First-principles data

According to WC, NiV2 (Fm-3m) has an average DOS within approximately ±0.2 eV of the Fermi level of 1.825 states/eV per atom and a Fermi velocity averaged over the Fermi surface of 2.450 10⁵ m/s. At the DFT (PBEsol) level, intermetallic PdAu (R-3m, rhombohedral) shows an average DOS within approximately ±0.2 eV of the Fermi level of 0.648 states/eV per atom and a Fermi velocity averaged over the Fermi surface of 5.171 10⁵ m/s. According to PBEsol+D3(BJ), Cu2BiSb (P-6m2) has an average DOS within approximately ±0.2 eV of the Fermi level of 0.422 states/eV per atom and a Fermi velocity averaged over the Fermi surface of 7.807 10⁵ m/s. At the DFT-LDA level, VAsCl (P3m1) (+3% biaxial strain in the (0001) plane) shows an average DOS within approximately ±0.2 eV of the Fermi level of 0.736 states/eV per atom and a maximum local spin moment of 0.002 Bohr magnetons. According to DFT-LDA, ScBiFe₂O₆ (scandium bismuth iron oxide) (R3, rhombohedral) ((0001) plane strained biaxially by -4.5%) (remark: doubtful: the run may have ended in a false, metastable or unconverged electronic or spin state) has an average DOS within approximately ±0.2 eV of the Fermi level of 0.590 states/eV per atom, a degree of spin polarisation around E_F of -54.01 %, a maximum local spin moment of 3.121 Bohr magnetons, an E(ε) − E(0) of 44.82 meV atom⁻¹ and an average in-plane normal stress (+ tensile, − compressive) of -15.15 GPa. At the DFT (PBE) level, sudburyite (palladium antimonide) (P6₃/mmc, hexagonal) shows an average DOS within approximately ±0.2 eV of the Fermi level of 0.475 states/eV per atom, a Fermi velocity averaged over the Fermi surface of 7.589 10⁵ m/s, a direction-averaged Drude plasma frequency of 6.656 eV, an in-plane Drude plasma frequency of 6.750 eV, an intraband plasma frequency ω_p (E ∥ c) of 6.465 eV and a product of resistivity and electron mean free path, averaged over directions of 10.29 10⁻¹⁶ Ω m². According to RPBE, TiWCO (R3m, rhombohedral) has an average DOS within approximately ±0.2 eV of the Fermi level of 0.263 states/eV per atom and a Fermi velocity averaged over the Fermi surface of 5.161 10⁵ m/s. At the SCAN level, niobium mononitride (Fm-3m, cubic) shows an average DOS within approximately ±0.2 eV of the Fermi level of 0.468 states/eV per atom. At the DFT (PBE) level, GeTaCSn (P3m1, trigonal) shows an average DOS within approximately ±0.2 eV of the Fermi level of 0.529 states/eV per atom, a Fermi velocity averaged over the Fermi surface of 4.268 10⁵ m/s, a C11 of 96.32 GPa, a C12 of 101.8 GPa, a C13 of 61.89 GPa and a C33 of 214.9 GPa. At the DFT (PBE) level, PbGe (lead germanide) (F-43m, cubic) shows an average DOS within approximately ±0.2 eV of the Fermi level of 0.199 states/eV per atom and a Fermi velocity averaged over the Fermi surface of 7.962 10⁵ m/s. At the DFT-LDA level, a sheet of TiTe2 shows an average DOS within approximately ±0.2 eV of the Fermi level of 0.496 states/eV per atom. At the DFT (PBE) level, LaTiFe₄Si₄ (lanthanum titanium iron silicide) (C2/m, monoclinic) shows an average DOS within approximately ±0.2 eV of the Fermi level of 0.934 states/eV per atom and a degree of spin polarisation around E_F of -15.14 %. According to DFT-LDA, intermetallic Pt₂Al₃ (P-3m1, trigonal) has an average DOS within approximately ±0.2 eV of the Fermi level of 0.173 states/eV per atom. At the PW91 level, intermetallic BaAl₂ (Fd-3m, cubic) shows an average DOS within approximately ±0.2 eV of the Fermi level of 0.548 states/eV per atom. According to DFT-LDA, intermetallic TiMo (R-3m, rhombohedral) has an average DOS within approximately ±0.2 eV of the Fermi level of 1.165 states/eV per atom and an E − E(Cmme) of 183.6 meV atom⁻¹. According to rev-vdW-DF2, W2PtSe2Te4 (P3m1) has an average DOS within approximately ±0.2 eV of the Fermi level of 0.415 states/eV per atom. At the DFT (PBE) level, LaAgV₂O₆ (lanthanum silver vanadium oxide) (P4/mmm, tetragonal) (at 8 GPa) (remark: doubtful) shows an average DOS within approximately ±0.2 eV of the Fermi level of 0.268 states/eV per atom, a degree of spin polarisation around E_F of 66.38 % and a maximum local spin moment of 0.704 Bohr magnetons. According to DFT-LDA, Sn (Ia-3) has an average DOS within approximately ±0.2 eV of the Fermi level of 0.270 states/eV per atom. According to DFT (PBE), intermetallic Li₂Zn (P6/mmm, hexagonal) has an average DOS within approximately ±0.2 eV of the Fermi level of 0.447 states/eV per atom. At the DFT (PBEsol) level, iridium dioxide (P4₂/mnm, tetragonal) (uniaxial strain ε = +2% along [001]) shows an average DOS within approximately ±0.2 eV of the Fermi level of 0.470 states/eV per atom, an E(ε) − E(0) of 6.821 meV atom⁻¹ and a σ (uniaxial, tension positive) of 10.54 GPa. According to DFT (PBE), intermetallic ZnIn₂ (I4/mcm, tetragonal) (uniaxial strain ε = +2.4% along [001]) has an average DOS within approximately ±0.2 eV of the Fermi level of 0.399 states/eV per atom, an E(ε) − E(0) of 1.959 meV atom⁻¹ and a σ (uniaxial, tension positive) of 1.260 GPa. At the TPSS level, hcp La (P63/mmc) shows an average DOS within approximately ±0.2 eV of the Fermi level of 1.940 states/eV per atom and a Fermi velocity averaged over the Fermi surface of 3.470 10⁵ m/s. According to r2SCAN meta-GGA, IrPt₃Ge₂Si₂ (Pm, monoclinic) ((001) plane strained biaxially by +1%) has an average DOS within approximately ±0.2 eV of the Fermi level of 0.258 states/eV per atom. At the revTPSS level, Co₆TaGeSi (P-6, hexagonal) (spin-unpolarized) shows an average DOS within approximately ±0.2 eV of the Fermi level of 1.229 states/eV per atom.